Formula; Space group; Functional; Change in cohesive energy on going from DFT to diffusion QMC [eV atom⁻¹]
KHI2; #140; diffusion Monte Carlo on cohesion (with LDA's fixed nodes, against r2SCAN+rVV10); -0.08
beta-SeO2; #26; diffusion Monte Carlo on cohesion (with LDA's fixed nodes, against r2SCAN+rVV10); -0.26
NaHF2; #166; diffusion Monte Carlo on cohesion (with LDA's fixed nodes, against r2SCAN); 0.03
Sc2BPS6; #146; diffusion Monte Carlo on cohesion (with LDA's fixed nodes, against r2SCAN+rVV10); -0.28
(C3H10N)(BF4); #11; diffusion Monte Carlo on cohesion (with LDA's fixed nodes, against r2SCAN+rVV10); 0.02
NaMgI3; #148; diffusion Monte Carlo on cohesion (with LDA's fixed nodes, against r2SCAN); 0.08
LiBeP; P4/nmm; diffusion Monte Carlo on cohesion (with LDA's fixed nodes, against r2SCAN); -0.19
AlPO4; #82; diffusion Monte Carlo on cohesion (with LDA's fixed nodes, against r2SCAN); 0.01
tetragonal ZrO2; -; diffusion Monte Carlo on cohesion (with LDA's fixed nodes, against r2SCAN+rVV10); -0.05
Sc2S3; #71; diffusion Monte Carlo on cohesion (with LDA's fixed nodes, against r2SCAN); -0.06
α-BeI2; -; diffusion Monte Carlo on cohesion (with LDA's fixed nodes, against r2SCAN+rVV10); -0.16
ScHSe; #187; diffusion Monte Carlo on cohesion (with LDA's fixed nodes, against r2SCAN); -0.06
3C-SiC; -; diffusion Monte Carlo on cohesion (with LDA's fixed nodes, against r2SCAN+rVV10); -0.14
Be4P2Se; #119; diffusion Monte Carlo on cohesion (with LDA's fixed nodes, against r2SCAN+rVV10); -0.36
NH4HCO2; Pc; diffusion Monte Carlo on cohesion (with LDA's fixed nodes, against r2SCAN+rVV10); 0.00
Be3P2; P-4m2; diffusion Monte Carlo on cohesion (with LDA's fixed nodes, against r2SCAN+rVV10); -0.43
Sb2O5; C2/c; diffusion Monte Carlo on cohesion (with LDA's fixed nodes, against r2SCAN+rVV10); -0.04
CaBe2As2; #164; diffusion Monte Carlo on cohesion (with LDA's fixed nodes, against r2SCAN+rVV10); -0.40
CsClF2; #140; diffusion Monte Carlo on cohesion (with LDA's fixed nodes, against r2SCAN+rVV10); -0.17
ZrSe3; #11; diffusion Monte Carlo on cohesion (with LDA's fixed nodes, against r2SCAN+rVV10); -0.14
B4C; #8; diffusion Monte Carlo on cohesion (with LDA's fixed nodes, against r2SCAN+rVV10); -0.25
Ca4SbPO; P4/nmm; diffusion Monte Carlo on cohesion (with LDA's fixed nodes, against r2SCAN+rVV10); -0.39
NaH2SeI; #51; diffusion Monte Carlo on cohesion (with LDA's fixed nodes, against r2SCAN+rVV10); -0.01
Ba2Ca2As2O; I4/mmm; diffusion Monte Carlo on cohesion (with LDA's fixed nodes, against r2SCAN+rVV10); -0.33